| formula | symmetry | case | theory | remark | surface formation energy [J m⁻²] |
|---|---|---|---|---|---|
| Ag2HgSnTe4 (101) | I-4 | - | r2SCAN+rVV10 | - | 0.35 |
| AgGaSiS4 (121) | I-4 | - | r2SCAN | may be polar | 0.54 |
| BaAg9 (010) | C2/m | - | PBEsol | - | 0.83 |
| Mg3Pt3Ge4 (321) | Im-3m | - | r2SCAN | - | 1.06 |
| CdSc2O4 (100) | Fd-3m | - | r2SCAN | may be polar | 1.65 |
| NF3 | Fd-3 | (111) surface | r2SCAN+rVV10 | - | 0.03 |
| ZnAlP2N5 (100) | Cm | - | r2SCAN | may be polar | 1.64 |
| LiCuFeSnS4 (100) | I-4 | - | r2SCAN | - | 0.71 |
| K3As4OBr2Cl4F7 | P1 | (010) surface | r2SCAN | - | 0.10 |
| Ga3AsS3 (01-12) | R3m | - | r2SCAN | may be polar | 0.64 |
| BaZnCl2F2 (010) | Cmc2_1 | - | r2SCAN | - | 0.21 |
| MgNb2Si2 (110) | P4/mbm | - | r2SCAN | - | 1.94 |
| Sn4GePI (101) | I-4 | - | r2SCAN | - | 0.38 |
| MgVO2 | P4/mmm | (001) surface | r2SCAN+U | may be polar | 1.22 |
| Ag2AuRhS4 (010) | Pbam | - | r2SCAN | may be polar | 0.68 |
| Mg3VO4 | P2/c | (10-1) surface | r2SCAN+U | - | 1.19 |
| Hf2Ti3NbN6 (10-1) | C2/m | - | r2SCAN | - | 1.50 |
| NiBeP (311) | F-43m | no spin | r2SCAN | - | 1.53 |
| Cs2NaIrF6 (111) | Fm-3m | another cut | r2SCAN | may be polar | 0.65 |
| Li2La2PdPt3O8 | Pmm2 | (001) surface | r2SCAN | - | 0.97 |
| K4Dy3BiSe8 | R-3m | (11-20) surface | r2SCAN | - | 0.50 |
| ullmannite-type BiIrTe (110) | - | - | r2SCAN+rVV10 | - | 1.41 |
| KBaSb | F-43m | (110) surface | r2SCAN | - | 0.37 |
| niobium monoselenide (0001) | R-3m | - | r2SCAN | perhaps lowered by a distortion | 0.87 |
| TiTaTe4 (001) | P2/m | - | r2SCAN+D4 | - | 0.15 |
| lutetium oxyfluoride (211) | F-43m | - | r2SCAN | - | 1.24 |
| Cd2ZnO3 (010) | Imm2 | - | r2SCAN | - | 1.00 |
| BeSi2CN2 | I-4m2 | (001) surface | r2SCAN+rVV10 | may be polar | 5.57 |
| K2WOF6 (11-1) | Cm | - | r2SCAN+U+rVV10 | - | 0.17 |
| MgSb2 (011) | Immm | - | r2SCAN+rVV10 | - | 0.44 |
| PdBi | P63/mmc | (11-20) surface | r2SCAN | - | 0.75 |
| Mg3InP3 (11-20) | R3m | - | r2SCAN | - | 0.71 |